Simulation summary

PBEsol gives rhombohedral Li4BaP2 in R-3m, no. 166 a stiffness matrix element C13 of 13.37 GPa, a stiffness matrix element C33 of 97.48 GPa, a stiffness matrix element C44 of 26.20 GPa, a ν (Hill average) of 0.189, a longitudinal sound velocity vl (polycrystalline) of 5.445 km/s and a polycrystalline shear wave velocity of 3.373 km/s.